Simulation summary

Task: estimate the r²SCAN result for LiTi6Nb12C15S6 (P-31m).
Answer: net magnetization 0.00 μ_B/atom

Task: estimate the HSE06 result for ZnGa2GeAs4 (I-42m).
Answer: net magnetization 0.00 μ_B/atom

Q: What does r²SCAN give for Y2CdGa3Ge (Cmmm)?
A: The net magnetization is 0.00 μ_B/atom.

Q: What does r²SCAN give for Sc18Co8Ga4GeSi (P4/mmm) (remark: the magnetic order is undecided)?
A: The net magnetization is 0.29 μ_B/atom.

Task: estimate the r²SCAN+rVV10 result for KBa2Ge3SbSe (Fmm2).
Answer: net magnetization 0.00 μ_B/atom

Q: What does B3LYP give for Cu2SiO3 (Cmc21)?
A: The net magnetization is 0.00 μ_B/atom.

Task: estimate the HSE06 result for Ag2MgCdI6 (R3).
Answer: net magnetization 0.00 μ_B/atom

Q: What does r²SCAN+rVV10 give for CsLa3TeSe2 (P4/nmm)?
A: The net magnetization is 0.00 μ_B/atom.